{"compound": "Ag3Cu", "space_group": "P4/nmm", "method": "EAM (force field)", "K0 [GPa]": 114}
{"compound": "vanadium gold carbide V4AuC3", "space_group": "P63/mmc", "method": "DFT (PBEsol)", "K0 [GPa]": 254}
{"compound": "Ti2CPb", "space_group": "C2/m", "method": "hybrid DFT (HSE06)", "K0 [GPa]": 127}
{"compound": "tungsten tin sulfide WSnS4", "space_group": "P1", "method": "r²SCAN+rVV10", "K0 [GPa]": 40}
{"compound": "Cu-Au-In compound Cu3Au5In", "space_group": "Imm2", "method": "PET-MAD-S 1.6 (machine-learned potential)", "K0 [GPa]": 114}
{"compound": "scandium rhodium aluminum silicide Sc3RhAl3Si2", "space_group": "P-62m", "method": "SevenNet-l3i5 (machine-learned potential)", "K0 [GPa]": 111}
{"compound": "Rh-Ag compound RhAg7", "space_group": "Fm-3m", "method": "PET-OMAD-S (machine-learned potential)", "K0 [GPa]": 129}
{"compound": "ordered Ga0.875Al0.125Te0.375Se0.625", "space_group": "P3m1", "method": "rVV10", "K0 [GPa]": 29}
{"compound": "Nb-Co-Ag compound Nb4CoAg2", "space_group": "Cmmm", "method": "DFT (PBEsol)", "K0 [GPa]": 191}
{"compound": "Rb2NbF2Br4", "space_group": "C2/m", "method": "PET-MAD-S 1.6 (machine-learned potential)", "K0 [GPa]": 11}
{"compound": "Au-Cu compound Au13Cu2", "space_group": "P-1", "method": "DFT (PBEsol)", "K0 [GPa]": 173}
{"compound": "barium bismuth sulfide Ba4Bi2S", "space_group": "C2/m", "method": "DFT (PBEsol)", "K0 [GPa]": 27}
{"compound": "ordered Ta0.75Nb0.25P", "space_group": "Imm2", "method": "DFT (PBEsol)", "K0 [GPa]": 212}
{"compound": "K3H2F", "space_group": "P-3m1", "method": "HISS", "K0 [GPa]": 20}
{"compound": "Ca2Al3Se6", "space_group": "C2/m", "method": "PET-MAD-S 1.6 (machine-learned potential)", "K0 [GPa]": 56}
{"compound": "Ni2V2O7", "space_group": "C2/c", "method": "MACE-MPA-0 (machine-learned potential)", "remark": "not the ground state", "K0 [GPa]": 45}